Simulation summary

r2SCAN+rVV10 predicts that orthorhombic In2Sc2LuNaSe6 in Cmcm has a magnetic moment of 0.00 μB/atom.

r2SCAN+rVV10 predicts that trigonal CuGe3SbTe in P3m1 has a magnetic moment of 0.00 μB/atom.

DFT (r2SCAN) predicts that cubic Os2Y2O7 in Fd-3m (remark: the magnetic order is undecided) has a magnetic moment of 0.00 μB/atom.

DFT (r2SCAN) gives monoclinic HfAu2CaO4 in P2/m a magnetic moment of 0.00 μB/atom.

DFT (r2SCAN) gives Zn3Ga6AlGe3N13 in P63 a magnetic moment of 0.00 μB/atom.

DFT (r2SCAN) gives rhombohedral CsRb2Cu3As2O8 in R-3m a magnetic moment of 0.00 μB/atom.

DFT (r2SCAN) gives orthorhombic Cr2Mg3F12 in P21212 a magnetic moment of 0.00 μB/atom.

r2SCAN+U gives monoclinic Bi2YSbO6 in P2/c a magnetic moment of 0.00 μB/atom.